Computed values

Within HSE06, a vacant O site with NH introduced, near the interface of amorphous SiO2 on amorphous InGaZnO4 (1.3 Å into the amorphous InGaZnO4 from interface 1) (remark: one site in one model; one charge is only metastable; the glass itself may hold the carrier; the passivant doesn't stay bonded at the defect; the defect moves or rebonds away from this site; includes a wider rearrangement of the stack; an unsure charge correction; this method missed its lab check) is found to have a (+5/+4) charge transition level above the VBM of amorphous InGaZnO4 of 2.89 eV.